Computed values

Ti3CAsN (P-3m1), S substituting for N, 1 in 8 by r2SCAN -> energy of substitution 2.1 eV
Ir2Ni3Cu3Al8 (P4mm), Ag substituting for Cu (next to 8 Al, 1 Cu and 5 Ir), 1 in 6 by r2SCAN -> energy of substitution 0.8 eV
MoNiAs (P-62m), Ge substituting for As (3-fold site), 1 in 9 by SG4 (remark: doubtful: it includes the strain energy of another functional's geometry) -> energy of substitution -0.1 eV
Cs2PdS2 (Immm), Cl substituting for S, 1 in 14 by r2SCAN -> energy of substitution -0.1 eV
tetragonal Nb6WPd (I4/mmm, no. 139), niobium-site molybdenum (next to 12 Nb, 1 Pd and 1 W), 1 in 24 by PET-MAD-S 1.6 (machine-learned potential) -> energy of substitution -0.2 eV
rhombohedral Ca4Zn3Sn (R-3m, no. 166), zinc-site gold (8-fold site), 1 in 12 by r2SCAN -> energy of substitution -1.2 eV
monoclinic Mg2ZrTiN4 (P2/m, no. 10), nitrogen-site silicon (next to 3 Mg, 1 Ti and 2 Zr), 1 in 16 by PBEsol -> energy of substitution 6.7 eV
rhombohedral MgHf2C (R3m, no. 160), carbon-site silicon, 1 in 7 by HSE06 -> energy of substitution 2.5 eV
orthorhombic Ca2MgSe3 (Immm, no. 71), selenium-site sulfur (site 2 of 2), 1 in 15 by HSE06 (remark: doubtful: it includes the strain energy of another functional's geometry) -> energy of substitution -0.1 eV
trigonal In5Ga3TeSe7 (P3m1, no. 156), indium-site aluminum (site 5 of 5), 1 in 15 by SevenNet-l3i5+D3(BJ) (machine-learned potential) -> energy of substitution -0.5 eV
MgCd5SeTe5 (Pm), P substituting for Se, 1 in 4 by N12 (remark: doubtful: it includes the strain energy of another functional's geometry) -> energy of substitution 2.0 eV
Au4InBiSb2 (I4/mmm), Ag substituting for Bi, 1 in 4 by GAM (remark: doubtful: it includes the strain energy of another functional's geometry) -> energy of substitution 0.4 eV
rhombohedral ScZrP2 (R-3m, no. 166), zirconium-site titanium, 1 in 7 by OFR2 (remark: doubtful: it includes the strain energy of another functional's geometry) -> energy of substitution 0.8 eV
monoclinic CdZn2Se2Te (Cm, no. 8), selenium-site sulfur (next to 4 Zn), 1 in 12 by HSE06 (remark: doubtful: it includes the strain energy of another functional's geometry) -> energy of substitution 0.0 eV
trigonal CaAu2AgZn2 (P-3m1, no. 164), zinc-site mercury, 1 in 12 by PBEsol -> energy of substitution 0.2 eV
hexagonal molybdenum phosphide (P-6m2, no. 187), molybdenum-site ruthenium, 1 in 27 by r²SCAN-L (remark: doubtful: it includes the strain energy of another functional's geometry) -> energy of substitution 0.8 eV
rhombohedral Sn3GeSi2N8 (R3m, no. 160), nitrogen-site phosphorus (next to 2 Si and 2 Sn), 1 in 16 by PET-OMAD-S (machine-learned potential) -> energy of substitution 2.5 eV
orthorhombic La4SbSe3 (Pmmm, no. 47), selenium-site chlorine (site 2 of 2), 1 in 12 by PET-MAD-S 1.6 (machine-learned potential) -> energy of substitution 0.9 eV
La2BiO2 (I4/mmm), S substituting for O, 1 in 10 by r2SCAN (remark: doubtful) -> energy of substitution 4.1 eV
trigonal Sc2Zr3N4 (P-3m1, no. 164), scandium-site titanium, 1 in 8 by MACE-MPA-0 (machine-learned potential) -> energy of substitution 0.7 eV
stibnite Sb2S3 (Pnma), Si substituting for Sb (3-fold site), 1 in 16 by BEEF-vdW (remark: doubtful: it includes the strain energy of another functional's geometry) -> energy of substitution 0.5 eV
tetragonal Hf5Si4 (P41212, no. 92), silicon-site arsenic (site 1 of 2), 1 in 16 by SG4 (remark: doubtful: it includes the strain energy of another functional's geometry) -> energy of substitution -0.2 eV
triclinic HgZnC4N4S4 (P1, no. 1), sulfur-site tellurium, 1 in 8 by PBEsol (remark: doubtful: it relaxed to a cell whose proportions differ from the given one's by over 8%) -> energy of substitution 0.7 eV
D019 WIr3, tungsten-site rhodium, 1 in 6 by HSE06 -> energy of substitution 2.0 eV
monoclinic Ga5AlAs5Sb (Cm, no. 8), antimony-site phosphorus, 1 in 4 by MACE-MPA-0 (machine-learned potential) -> energy of substitution -0.7 eV
tetragonal lanthanum vanadate, lanthanum-site strontium, 1 in 6 by mBEEF (remark: doubtful: it includes the strain energy of another functional's geometry) -> energy of substitution 4.6 eV
W3MoSe8 (P-6m2), Te substituting for Se (site 4 of 4), 1 in 24 by r2SCAN (remark: doubtful: it includes the strain energy of another functional's geometry) -> energy of substitution 0.9 eV
trigonal Sr3HfGe2O9 (P-3m1, no. 164), oxygen-site phosphorus (next to 1 Ge and 1 Hf), 1 in 27 by r2SCAN -> energy of substitution 8.0 eV
monoclinic Hg2Ge2P3As (C2, no. 5), phosphorus-site silicon (site 2 of 2), 1 in 12 by TM (remark: doubtful: it includes the strain energy of another functional's geometry) -> energy of substitution 0.9 eV
tetragonal SrIr2Ge2 (I4/mmm, no. 139), iridium-site silver, 1 in 10 by r2SCAN -> energy of substitution 1.9 eV
tetragonal Ti3Ni4As4 (I-42m, no. 121), arsenic-site germanium (site 2 of 2), 1 in 12 by TM (remark: doubtful: it includes the strain energy of another functional's geometry) -> energy of substitution 0.9 eV
Co3Se4 (I41/amd), Sb substituting for Se, 1 in 16 by PBEsol -> energy of substitution 0.8 eV